Formula & Symmetry & Case & Functional & Remark & Result \\
\hline
MoGaAl & P3212 & (0001) surface & r²SCAN & on (0001), with the saddle 0.31 eV below the gas & r²SCAN barrier height E$_b$ for dissociative chemisorption of gaseous H$_2$ 0 eV \\
Pr$_3$Tb$_3$Al$_2$Br$_6$ & #69 & (100) slab & r²SCAN & on the PrTbAlBr side of (100), nearest to Al and Tb & r²SCAN barrier height E$_b$ for dissociative chemisorption of gaseous H$_2$ 0.13 eV; r²SCAN barrier height ΔE‡ for dissociating adsorbed H$_2$ 0.43 eV; r2SCAN TS energy for H$_2$ dissociation relative to the gas-phase molecule and clean surface 0.13 eV \\
ZnMn$_3$Al$_8$O$_{16}$ & #115 & (110) slab & r²SCAN & on (110), next to Al and O & r²SCAN barrier height E$_b$ for dissociative chemisorption of gaseous H$_2$ 0.76 eV; r2SCAN TS energy for H$_2$ dissociation relative to the gas-phase molecule and clean surface 0.76 eV \\
Hf$_3$In$_2$N$_2$ & #166 & (0001) slab & r²SCAN & on (0001), next to In & r²SCAN barrier height E$_b$ for dissociative chemisorption of gaseous H$_2$ 1.08 eV; r2SCAN TS energy for H$_2$ dissociation relative to the gas-phase molecule and clean surface 1.08 eV; r2SCAN dissociative adsorption energy of H$_2$ (adjacent fragments) 0.33 eV \\